Crystal; System; Functional; Remark; r(Cl-Al) at the TS, bond formed [Å]; r(H-F) at the TS, bond formed [Å]; H-Cl separation at the saddle point (bond broken in the reaction) [Å]; F-Al separation at the saddle point (bond broken in the reaction) [Å]; ν_imag of the transition state (lower bound) [cm-1]
α-AlF3(01-12) at its sixfold site; ligand transfer F* + HCl → Cl* + HF, which hands Cl to a top Al atom (originally bonded to 6 F), 1.92 nm² cell; r²SCAN+rVV10; the saddle may be that of another motion; 3.53; 2.63; 1.28; 1.89; 21